DFT results

r2SCAN run on LiCa₂AtO₆ (R3̄) finished: average QTAIM atomic volume of Li = 3.1 Å^3, average QTAIM atomic volume of Ca = 12.3 Å^3, average QTAIM atomic volume of At = 10.8 Å^3, average QTAIM atomic volume of O = 14.5 Å^3